HSE gives BaWS4 in No. 88 a calculated E_g^dir of 2.431 eV. r²SCAN+D4 predicts that In2B3N5 in No. 119 has a volume of 9.0 Å^3/atom.